DFT results

Q: What does r2SCAN on HSE06 geometries give for the $\mathrm{Mo_{In}}$-$\mathrm{O_{i}}$ associate in bixbyite In$_2$O$_3$ in Ia-3 (charge 0, spin 1/2, on the In site with 6 O at a mean 2.19 Å, about C1 symmetry, nucleus: In with 6 O at 2.12 to 2.22 Å, 3.66 Å from the atom with the most spin) (remark: rough, as it's sensitive to the k-mesh; the isotropic part lacks core polarization)?
A: The indium-115 isotropic HFC constant is 51.4 MHz and the b(¹¹⁵In) (A∥ = a + 2b) is 2.20 MHz.